DFT results

At the LDA+U level, F substituting for O (site 1 of 4) in ZrTi3O8 (P2/m) (1 in 16) shows a net spin magnetisation per cell of 1 Bohr magnetons and a largest local magnetic moment (spin contribution) of 0.292 Bohr magnetons.
According to PBEsol, a neutral lithium interstitial (Li_i) in YScInN3 (P3m1) (24-atom cell, from the pure elements) has an energy of formation of 2.44 eV.
At the LDA level, MgTiB4 (11-20) (P6/mmm) (9.0 Å film) shows a mean density of states in a window of roughly ±0.2 eV centred on EF of 0.331 states/eV per atom.
At the LDA level, the (010) surface of ZrTiC2 (Pmmn) (4.8 Å film) (remark: doubtful: it includes the strain energy of another functional's geometry) shows a surface energy of 3.28 J m-2.